Computed values

Compound  Space group  System  Method  Remark  Result
CaAu$_{2}$In  Fm$\bar{3}$m  gold-site gallium (Ga$_{\mathrm{Au}}$), 1 out of 16  DFT-HSE06  -  mean density of states in a window of roughly ±0.4 eV centred on E$_{F}$ 0.328 states/eV per atom
Co$_{3}$In$_{2}$O$_{8}$(110) slab  C2/m  14.8 Å thick  DFT-PBEsol  -  surface energy σ 1.36 J/m²
rock-salt ZnO  -  neutral missing zinc atom (v$_{\mathrm{Zn}}$), 32-atom supercell, Zn-rich conditions  DFT-r2SCAN  -  E$_{form}$ 4.38 eV
CsCl-type RuAl  -  aluminum-site niobium (Nb$_{\mathrm{Al}}$), 1 out of 16  DFT-PBEsol  -  mean density of states in a window of roughly ±0.4 eV centred on E$_{F}$ 0.732 states/eV per atom
CdSnPAs  I2$_{1}$2$_{1}$2$_{1}$  arsenic-site selenium (Se$_{\mathrm{As}}$), 1 out of 8  vdW-DF2  -  calculated gap between the highest occupied and lowest unoccupied levels 0.000 eV
LaFeCoAsN  Cmc2$_{1}$  -  PBEsol+DMFT  -  calculated bandgap 0.00 eV
beta-Ta$_{2}$N  -  tantalum-site bismuth (Bi$_{\mathrm{Ta}}$), 1 out of 18  TM  doubtful: it includes the strain energy of another functional's geometry  substitution energy E$_{sub}$ 4.90 eV
Ti3FeN  Cmcm  (110) surface, 5.7 Å film  DFT-r2SCAN  -  calculated bandgap 0.00 eV
In$_{3}$Ga$_{3}$Se$_{5}$Te  P3m1  indium-site thallium (Tl$_{\mathrm{In}}$) (site 3 of 3), 1 out of 9  GW (G0W0@r²SCAN)  -  calculated widest DOS gap near the Fermi level E$_{F}$ 1.270 eV; calculated gap between the highest occupied and lowest unoccupied levels 1.270 eV
La$_{2}$ScZn(110) slab  P4mm  10.0 Å thick  rMS-RPBEl  -  mean density of states in a window of roughly ±0.2 eV centred on E$_{F}$ 1.205 states/eV per atom
MgCd2Se3  Imm2  (010) surface, 12.8 Å film  DFT-PBEsol  -  surface energy σ 0.35 J/m²
Hf$_{3}$SiC  Cmcm  neutral interstitial oxygen atom (O$_{\mathrm{i}}$), 30-atom supercell, elemental reference states  SevenNet-0 (machine-learned potential)  -  E$_{form}$ -4.13 eV